O-site vacancy in amorphous quaternary In–Ga–Zn–O, In:Ga:Zn = 10:1:1, 177-atom model no. 6 / DD-PBE0 (remark: a learned potential made the glass; not checked against measurements; corrected for the glass's own relaxation) / transition level below conduction band (+2/0, between each charge's most stable site): -0.23 eV
substitutional N at the O site in a-InGaZnO with In:Ga:Zn = 2:3:1, where the host O atom was bonded to Ga at 1.88 and 2.02 Å, to Zn at 2.12 Å and to In at 2.22 Å / r2SCAN (remark: a learned potential made the glass; not checked against measurements, and a related check on crystals missed; a single hole may be bound too weakly; one site in one model) / transition level below conduction band (+1/0): 1.21 eV / transition level below conduction band (0/-1): 1.05 eV / transition level above valence band (+1/0): 0.39 eV / transition level above valence band (0/-1): 0.54 eV
substitutional F at the O site in a-InGaZnO with In:Ga:Zn = 2:1:2, original O-site coordination: 1 Zn + 2 In at 1.97, 2.04 and 2.09 Å, respectively / HSE06 (relaxed in HSE06) (remark: a learned potential made the glass; not checked against measurements; one site in one model) / transition level below conduction band (+1/-1): -1.43 eV
amorphous indium zinc oxide (1:5 In:Zn) with one O replaced by F, on a fourfold-coordinated O site with Zn neighbors at 1.93, 1.99, 2.04 and 2.07 Å in the defect-free host / HSE06 (remark: a learned potential made the glass; not checked against measurements; one site in one model; in a larger cell the conduction band may take its electrons) / transition level below conduction band (+1/-1): -1.15 eV
one N atom replacing one O atom in a-InGaZnO4 cooled at a rate of 270 K ps⁻¹, averaged over sites / HSE06 (remark: a learned potential made the glass; not checked against measurements, and a related check on crystals missed; a single hole may be bound too weakly) / transition level below conduction band (+1/0): 0.79 eV / transition level below conduction band (0/-1): 0.93 eV / transition level above valence band (+1/0): 1.67 eV / transition level above valence band (0/-1): 1.51 eV
amorphous indium zinc oxide (2:1 In:Zn) with one O replaced by N, O site, d(O–In) = 2.11, 2.14, 2.16 Å and d(O–Zn) = 2.39 Å in the defect-free cell / HSE06 (remark: a learned potential made the glass; not checked against measurements, and a related check on crystals missed; a single hole may be bound too weakly; one site in one model) / transition level below conduction band (+1/0): 0.19 eV / transition level below conduction band (0/-1): -0.13 eV / transition level above valence band (+1/0): 1.76 eV / transition level above valence band (0/-1): 2.07 eV
single O2 molecule in an interstitial position in amorphous 1:5 Ga-Zn oxide, at a void-edge site hosting molecular O2 (S = 1) at q = 0, one O coordinated to Zn at 2.47 Å and the other to no metal / HSE06 (remark: a learned potential made the glass; not checked against measurements, and a related check on crystals missed; one site in one model) / transition level below conduction band (0/-1): 0.96 eV
substitutional N at the O site in a-InGaZnO with In:Ga:Zn = 5:1:6, O site with Zn–O bonds of 1.97 and 2.33 Å and In–O bonds of 2.05 and 2.12 Å before substitution / DD-PBE0 (remark: a learned potential made the glass; not checked against measurements, and a related check on crystals missed; a single hole may be bound too weakly; one site in one model) / transition level below conduction band (+1/0): 0.94 eV / transition level below conduction band (0/-1): 1.00 eV / transition level above valence band (+1/0): 1.97 eV / transition level above valence band (0/-1): 1.91 eV